{"formula": "elementary step Al(CH3)3* → Al(CH3)2* + CH3* over the Al termination of RuAl(100) in the presence of preadsorbed chlorine (5.6 atoms/nm²)", "case": "1.07 nm² cell", "xc": "RPBE//rev-vdW-DF2", "remark": "this method puts whole depositions too far uphill; the search may have missed a lower arrangement of the layer", "surface reaction energy ΔE, each adsorbate in its own cell [eV]": -0.39}
{"formula": "reaction CH* → C* + H* on Al/Cu-terminated η2-CuAl(001) (axes b < c < a)", "xc": "r²SCAN+rVV10//rev-vdW-DF2", "remark": "not checked against measurements", "surface reaction energy ΔE, each adsorbate in its own cell [eV]": 1.11}
{"formula": "amorphous Si3N4 with 4.3 F and 4.3 NH per nm²", "case": "etch step (*N)2(*NH)SiF + F2(g) → (*N)2SiF2···*NHF (F2 adding across the Si-N back bond (to *NH)), at the Si that starts bonded to F at 1.59, N at 1.69, N at 1.80 and N at 1.84 Å, 1.16 nm² cell", "xc": "r²SCAN+rVV10", "remark": "not checked against measurements; its edge-sharing tetrahedra may be unusually reactive; one patch of a glass that a learned potential made; one site of one small amorphous model; other bonds change too; the surface is metastable, as it has a lower form", "reaction energy from separated reactants to product [eV]": -5.16}
{"formula": "CHN(CH)CH2CH2N(ads) → CHN(CH)CH2CHN(ads) + H(ads) on CoSi2(110) with mixed Co/Si termination", "xc": "r²SCAN+rVV10//rev-vdW-DF2", "remark": "not checked against measurements", "surface reaction energy ΔE, each adsorbate in its own cell [eV]": 0.83}
{"formula": "step in which adsorbed CH2CHCH2 and adsorbed O react to give adsorbed CH2CHCH and adsorbed OH on Rh(100)", "xc": "rev-vdW-DF2", "remark": "not checked against measurements", "surface reaction energy ΔE, each adsorbate in its own cell [eV]": -0.16}
{"formula": "amorphous-phase Y2O3", "case": "reaction Y-O + NH3 → Y-NH2 + H-O of one molecule with one Y-O bond, at one 2.21 Å bond picked as typical, with the attacked Y bonded to 6 O, and the leaving O to 4 Y at angles of 94°, 106° and 132° to the bond", "xc": "r²SCAN on r²SCAN+rVV10 geometries", "remark": "the same calculation in r2SCAN+rVV10 missed its lab check on reaction energies; a learned potential made the glass; other bonds change too; the search is unsure in glasses with a metal; the attacked bond doesn't fully break; includes a lasting rearrangement of the glass", "energy change on reaction, starting from the free gas and the gas-free glass (negative when favoured) [eV]": 1.73}
{"formula": "the reaction Al(C2H5)* + H* → Al* + C2H6* on Al/Cu-terminated θ-CuAl2(101)", "xc": "optB88-vdW//rev-vdW-DF2", "remark": "this method puts whole depositions too far uphill", "surface reaction energy ΔE, each adsorbate in its own cell [eV]": -0.13}
{"formula": "*AlFI2 → *AlI2 + *F on Ni2Al3(10-11) (Al-terminated)", "xc": "rev-vdW-DF2", "remark": "this method puts whole depositions too far uphill", "surface reaction energy ΔE, each adsorbate in its own cell [eV]": 0.22}
{"formula": "the reaction SiCl2OCH(CH3)2* → CH3CH(CH3)O* + SiCl2* on Si/Ti-terminated C54-TiSi2(131) (axes a < b < c)", "xc": "optB88-vdW//rev-vdW-DF2", "remark": "not checked against measurements", "surface reaction energy ΔE, each adsorbate in its own cell [eV]": -0.56}
{"formula": "the reaction SiH2I2* → SiHI2* + H* on Si-terminated tetragonal WSi2(112) precovered with 6.4 CH per nm²", "case": "1.24 nm² cell", "xc": "optB88-vdW//rev-vdW-DF2", "remark": "not checked against measurements; the surface itself rearranges; the layer rearranges into a higher form than its reference, and a lower one may exist", "surface reaction energy ΔE, each adsorbate in its own cell [eV]": -0.95}
{"formula": "H-covered GaN(0001), with one Sc atom in the nearest like top site that isn't bonded to the site", "case": "reaction H* + H* → H2(g) (recombinative desorption) at two neighbouring top atoms (Ga-H and Ga-H), H on three top atoms in four, 1.05 nm² cell", "xc": "rev-vdW-DF2//r²SCAN+rVV10", "remark": "not checked against measurements; the initial surface has a lower form", "reaction energy with products at infinite separation [eV]": 1.21, "ΔE_rxn (adsorbed products, before desorption) [eV]": 2.03}
{"formula": "IrO* → Ir* + O* on Ir(100)", "xc": "RPBE//rev-vdW-DF2", "remark": "this method puts whole depositions too far uphill", "surface reaction energy ΔE, each adsorbate in its own cell [eV]": 1.16}
{"formula": "*SiH2I2 → *SiHI2 + *H on Mo5Si3(110) (Si-terminated)", "xc": "optB88-vdW//rev-vdW-DF2", "remark": "not checked against measurements", "surface reaction energy ΔE, each adsorbate in its own cell [eV]": -0.44}
{"formula": "amorphous-phase Al2SiO5", "case": "reaction Al-O + HCl → Al-Cl + H-O of one molecule with one Al-O bond, at one 1.7 Å bond picked for a low transition state and for a low product, with the attacked Al bonded to 4 O, and the leaving O to 2 Al at an angle of 126° to the bond", "xc": "r²SCAN on r²SCAN+rVV10 geometries", "remark": "the same calculation in r2SCAN+rVV10 missed its lab check on reaction energies; a learned potential made the glass; other bonds change too; the search is unsure in glasses with a metal; the molecule falls apart with no barrier; the attacked bond doesn't fully break", "energy change on reaction, starting from the free gas and the gas-free glass (negative when favoured) [eV]": -0.85}
{"formula": "Zr(C2H4)I3* → ZrI3* + C2H4* on D0₂₃ ZrAl3(110) (Al-terminated)", "xc": "r²SCAN+rVV10//rev-vdW-DF2", "remark": "this method puts whole depositions too far uphill", "surface reaction energy ΔE, each adsorbate in its own cell [eV]": 0.46}
{"formula": "Si(100)-(2×1):F with one F per dimer atom", "case": "etch step ClF(g) → Cl (on the site's own Si) + F (on a further Si and a further Si), with the surface's Si-Si parted (the first reaction of ClF near the Si-Si dimer bond of (*Si)2(*SiF)SiF), 1.18 nm² cell", "xc": "r²SCAN+rVV10", "remark": "not checked against measurements", "reaction energy from separated reactants to product [eV]": -3.94}
{"formula": "amorphous-phase GeSe", "case": "reaction Ge-Ge + HCl → Ge-Cl + H-Ge of one molecule with one Ge-Ge bond, at one 2.6 Å bond picked for a low transition state, with the attacked Ge bonded to 3 Se and 1 Ge, and the leaving Ge to 2 Se and 1 Ge at angles of 92° and 93° to the bond", "xc": "rev-vdW-DF2 on r²SCAN+rVV10 geometries", "remark": "the same calculation in r2SCAN+rVV10 missed its lab check on reaction energies; a learned potential made the glass; the attacked bond doesn't fully break", "energy change on reaction, starting from the free gas and the gas-free glass (negative when favoured) [eV]": 0.45}
{"formula": "reaction H2* + Cl* → HCl* + H* on Si-terminated tetragonal MoSi2(112) precovered with 8.1 Cl per nm²", "case": "1.24 nm² cell", "xc": "optB88-vdW//rev-vdW-DF2", "remark": "not checked against measurements; the surface itself rearranges; the layer rearranges into a lower form than its reference; the layer has a lower arrangement that the search missed; may include a further rebuilding of the surface", "surface reaction energy ΔE, each adsorbate in its own cell [eV]": -0.02}
{"formula": "reaction Al(Me-amd)(CH3)2* → Al(Me-amd)(CH3)* + CH3* on Al-terminated NiAl(100)", "case": "Me-amd: N,N'-dimethylacetamidinate", "xc": "r²SCAN+rVV10//rev-vdW-DF2", "remark": "this method puts whole depositions too far uphill", "surface reaction energy ΔE, each adsorbate in its own cell [eV]": -0.47}
{"formula": "CuCl surface with (110) orientation", "case": "ligand transfer Cl* + Hdmae → dmae* + HCl (dmae = 2-dimethylaminoethoxide), which hands dmae to a top Cu atom (originally bonded to 3 Cl), 1.60 nm² cell", "xc": "rev-vdW-DF2//r²SCAN+rVV10", "remark": "not checked against measurements; the whole slab distorted, so it may not be the real surface", "final-state energy before desorption, relative to the separated reactants [eV]": 0.59, "energy change of reaction at infinite separation of reactants and products, using the lowest-energy form of the surface found [eV]": 0.24}
{"formula": "non-crystalline SiC hydrogenated to 42 at.% H (cell formula Si40C44H60)", "case": "reaction Si-C + H2S → Si-SH + H-C of one molecule with one Si-C bond, at one 1.9 Å bond picked for a low transition state, with the attacked Si bonded to 4 C, and the leaving C to 4 Si at angles of 86°, 121° and 122° to the bond", "xc": "rev-vdW-DF2 on r²SCAN+rVV10 geometries", "remark": "the same calculation in r2SCAN+rVV10 missed its lab check on reaction energies; the glass is a bond-switching model", "energy change on reaction, starting from the free gas and the gas-free glass (negative when favoured) [eV]": 1.26}
{"formula": "CH3NCHC(CH2)O(ads) → CH3NCH(ads) + CH2CO(ads) on NiSi(010) (Ni–Si termination, axis order b < a < c)", "xc": "optB88-vdW//rev-vdW-DF2", "remark": "not checked against measurements", "surface reaction energy ΔE, each adsorbate in its own cell [eV]": -0.06}
{"formula": "otherwise clean AlN(10-10)", "case": "reaction SiH3* → SiH2* + H* (decomposition of an adsorbed fragment; the group's H moves to a surface Al atom that is three or more bonds from its site, and its Si atom bonds to a surface N atom that is two bonds from its site) at two bonded surface atoms (Al-H and N-SiH3), 1.23 nm² cell", "xc": "RPBE//r²SCAN+rVV10", "remark": "not checked against measurements", "reaction energy (E_products − E_reactants) [eV]": 0.91}
{"formula": "amorphous porous organosilicate (SiCOH) with a 2:3 molar ratio of methyl groups to silicon (Si27C18O45H54 structural model)", "case": "reaction Si-O + CH3OH → Si-OCH3 + H-O of one molecule with one Si-O bond, lowest found in a search over such bonds", "xc": "r²SCAN+rVV10", "remark": "this method missed its lab check on reaction energies; the glass is a bond-switching model", "energy change on reaction, starting from the free gas and the gas-free glass (negative when favoured) [eV]": -0.44}